{"compound": "InHgAsS3", "space_group": "Cc, monoclinic", "system": "+0.75% biaxial strain in the (001) plane", "method": "PBE", "remark": "doubtful", "conduction-band effective mass [m_e]": 0.64}
{"compound": "SrSnF4", "space_group": "P4/nmm, tetragonal", "method": "LDA", "conduction-band effective mass [m_e]": 0.67}
{"compound": "ZrSn3S8", "space_group": "R-3m, rhombohedral", "system": "+1.6% uniaxial strain along [0001], other dimensions held", "method": "PBE", "conduction-band effective mass [m_e]": 0.49}
{"compound": "ordered AlP0.75As0.25", "space_group": "Amm2, orthorhombic", "method": "LDA", "conduction-band effective mass [m_e]": 0.30}
{"compound": "2H-molybdenum(IV) telluride", "space_group": "P63/mmc, hexagonal", "system": "+1.5% biaxial strain in the (0001) plane, other dimensions held", "method": "optB88-vdW", "conduction-band effective mass [m_e]": 0.81}
{"compound": "cubic perovskite strontium titanium trioxide", "system": "-1% uniaxial strain along [110]", "method": "PBEsol", "conduction-band effective mass [m_e]": 0.53, "lab value": "SrTiO3 (Pm-3m): electron mass = 1.3 m_e (density-of-states, degenerate n-type, Schottky barrier tunnelling)"}
{"compound": "AlB3N4", "space_group": "Pmm2", "system": "at 3 GPa", "method": "GLLB-SC", "conduction-band effective mass [m_e]": 0.79}
{"compound": "gamma-copper monobromide", "space_group": "F-43m, cubic", "method": "rSCAN", "conduction-band effective mass [m_e]": 0.18, "lab value": "electron mass = 0.21 m_e (zinc blende)"}
{"compound": "CdAgPO4", "space_group": "Cmcm", "system": "-1.5% biaxial strain in the (001) plane, other dimensions held", "method": "PBE", "conduction-band effective mass [m_e]": 0.33}
{"compound": "magnesium monoxide", "method": "AM05", "conduction-band effective mass [m_e]": 0.34}
{"compound": "NaLiO", "space_group": "P63/mmc, hexagonal", "method": "LDA", "conduction-band effective mass [m_e]": 0.42}
{"compound": "tetragonal BaTiO3", "space_group": "P4mm", "system": "-1.2% biaxial strain in the (110) plane", "method": "r²SCAN", "conduction-band effective mass [m_e]": 0.66, "lab value": "BaTiO3 (P4mm): electron mass = 6.5 m_e (n-type)"}
{"compound": "GaIn2AlO6", "space_group": "R3", "method": "r²SCAN", "conduction-band effective mass [m_e]": 0.26}
{"compound": "BiAs5Se2Te7", "system": "sheet, on the lattice of BiSb5Se2Te7", "method": "r²SCAN", "conduction-band effective mass [m_e]": 0.15}
{"compound": "MgZn5O6", "space_group": "Cm, monoclinic", "system": "-2.25% biaxial strain in the (001) plane", "method": "PBEsol", "conduction-band effective mass [m_e]": 0.20}
{"compound": "HfSn2S3Se3", "system": "atomically thin sheet", "method": "LDA", "conduction-band effective mass [m_e]": 0.34}
{"compound": "Hf2GeSiO8", "space_group": "Pmmm, orthorhombic", "method": "PBE", "conduction-band effective mass [m_e]": 0.31}
{"compound": "LuVS4", "space_group": "I41/amd, tetragonal", "system": "-3% uniaxial strain along [110], other dimensions held", "method": "PBEsol", "conduction-band effective mass [m_e]": 0.48}
{"compound": "TiSi3O8", "space_group": "R3m", "method": "PBEsol", "remark": "doubtful", "conduction-band effective mass [m_e]": 4.48}
{"compound": "Ba2PbHf3O9", "space_group": "P4/mmm, tetragonal", "method": "PBE", "conduction-band effective mass [m_e]": 0.91}
{"compound": "ordered Mg0.625Cd0.375S", "space_group": "P-42m, tetragonal", "method": "PBEsol", "conduction-band effective mass [m_e]": 0.22}
{"compound": "CdSnO2", "space_group": "P4mm, tetragonal", "method": "LDA", "conduction-band effective mass [m_e]": 0.35}
{"compound": "Ba2ZrSnO6", "space_group": "P4/mmm, tetragonal", "system": "-1.5% uniaxial strain along [001]", "method": "PBEsol", "conduction-band effective mass [m_e]": 0.32}
{"compound": "buetschliite (K2CaC2O6)", "system": "-1.5% biaxial strain in the (0001) plane", "method": "PBE+D3", "conduction-band effective mass [m_e]": 0.77}